Computed values

Within rev-vdW-DF2, In_6/SiO2(101) (α-cristobalite, 2.4 OSiMe3 nm⁻², 2.4 OH nm⁻²) (lowest-energy structure found, unreacted with the surface) (remark: the same calculation in r2SCAN+rVV10 missed its lab check; an atom lies within the surface; may include a change of the surface itself; includes the cost of raising sunken adatoms to the surface; rests on an intact structure that is metastable against reacting with the surface) is found to have an energy to remove one atom from the cluster as an isolated adatom of 1.74 eV.
Within r²SCAN on HSE06 geometries, W incorporated on the Hf sublattice next to Y incorporated on the Hf sublattice in monoclinic HfO2 (charge -1, spin 1, about C1 symmetry, nucleus: O with 1 W at 1.99 Å, 1 Hf at 2.03 Å and 1 Y at 2.29 Å, 1.99 Å from the atom with the most spin) is found to have a C_Q(¹⁷O) of -2.62 MHz and a Voronoi atomic spin population ρ of 0.066 electrons.